Computed values

AgCu2Ga (P4/mmm), +3% biaxial strain in the (001) plane by r2SCAN => DOS within ~0.2 eV of EF 0.266 states/eV per atom, average vF 10.96 10⁵ m/s, mean in-plane stress (negative in compression) 1.430 GPa
AuScZn₂ (No. 225) by PBEsol+SOC => DOS within ~0.2 eV of EF 0.324 states/eV per atom, average vF 6.165 10⁵ m/s
MoS₄Sn (No. 10) by r2SCAN+rVV10 => DOS within ~0.2 eV of EF 0.384 states/eV per atom
GaMg₆NZn₂ (No. 123) by r2SCAN (remark: doubtful) => DOS within ~0.2 eV of EF 0.421 states/eV per atom
TaNbMo3 (R3m), +3.6% uniaxial strain along [1-100], other dimensions held by r2SCAN => DOS within ~0.2 eV of EF 0.493 states/eV per atom, E_strained − E_unstrained 22.28 meV per atom, applied uniaxial stress (σ > 0 for tension) 11.80 GPa
CaCuSnO4 (I4mm) by PBE => DOS within ~0.2 eV of EF 0.113 states/eV per atom
TaSe₂ (tantalum diselenide), 2D sheet, -1% uniaxial strain in its plane, at right angles to a shortest lattice vector by WC => DOS within ~0.2 eV of EF 0.797 states/eV per atom, E_strained − E_unstrained 0.984 meV per atom, uniaxial stress as force per unit width (positive for tension) -0.901 N/m
CNbSiV (No. 160) by LDA => DOS within ~0.2 eV of EF 0.916 states/eV per atom, average vF 3.442 10⁵ m/s
Ru2Co3Cu5 (P-6m2) by PBEsol => DOS within ~0.2 eV of EF 0.848 states/eV per atom, spin polarization around the Fermi energy -14.33 %, largest local magnetic moment (spin contribution) 1.373 μB
B2 MgY (No. 221) by WC => DOS within ~0.2 eV of EF 1.249 states/eV per atom, average vF 2.861 10⁵ m/s
Fe₂NiPt (No. 47) by PW91 => DOS within ~0.2 eV of EF 0.601 states/eV per atom, average vF 4.361 10⁵ m/s, spin polarization around the Fermi energy -48.77 %, largest local magnetic moment (spin contribution) 2.750 μB
Pd₂Si (palladium silicide) (No. 194), at 3 GPa by r2SCAN => DOS within ~0.2 eV of EF 0.416 states/eV per atom
CrMnSe₂ (No. 44) by r2SCAN => DOS within ~0.2 eV of EF 0.520 states/eV per atom, spin polarization around the Fermi energy 30.65 %, largest local magnetic moment (spin contribution) 4.239 μB
SnGe3 (R3m) by PBE => DOS within ~0.2 eV of EF 0.079 states/eV per atom
Al (Im-3m) by LDA => DOS within ~0.2 eV of EF 0.423 states/eV per atom, average vF 16.57 10⁵ m/s
AuCu3-type In₃Y (No. 221) by r2SCAN => DOS within ~0.2 eV of EF 0.447 states/eV per atom, Voigt–Reuss–Hill shear modulus 28.39 GPa, VRH-averaged elastic modulus E 73.60 GPa, single-crystal elastic constant C11 97.51 GPa, single-crystal elastic constant C12 41.54 GPa, single-crystal elastic constant C44 28.66 GPa
L12 scandium trialuminide (No. 221) by PBEsol => DOS within ~0.2 eV of EF 0.314 states/eV per atom, average vF 7.577 10⁵ m/s
N₂TaZr (No. 164), on the lattice of ZrMoN2 by PBE => DOS within ~0.2 eV of EF 0.387 states/eV per atom, average vF 5.188 10⁵ m/s
Sr2ZrNbO6 (P4/mmm), at 8 GPa by LDA => DOS within ~0.2 eV of EF 0.198 states/eV per atom
MnNbSi (No. 189) by PBE => DOS within ~0.2 eV of EF 0.659 states/eV per atom, spin polarization around the Fermi energy 41.59 %, largest local magnetic moment (spin contribution) 0.695 μB
Mg2Pb (Fm-3m) by PBE+D3(BJ) (remark: doubtful) => DOS within ~0.2 eV of EF 0.094 states/eV per atom
CuAl2-type FeZr₂ by LDA => DOS within ~0.2 eV of EF 0.996 states/eV per atom
InGaBSb3 (Imm2) by PBEsol (remark: doubtful) => DOS within ~0.2 eV of EF 0.087 states/eV per atom
BaIPZr (No. 160), -0.8% biaxial strain in the (10-10) plane by PBEsol (remark: doubtful) => DOS within ~0.2 eV of EF 0.368 states/eV per atom